Simulation summary

Within r2SCAN, Heusler ScCu2In (#225) is found to have a mass of Al taken up in step 1 relative to initial sample mass of 4.1 %.